DFT results

Q: What does vdW-DF2 give for (3-aminopropyl)triethoxysilane adsorbed on bare Ru(0001) (molecular adsorption, coverage 0.63 nm⁻²)?
A: The shortest bond from adsorbate N to surface Ru is 2.33 angstrom.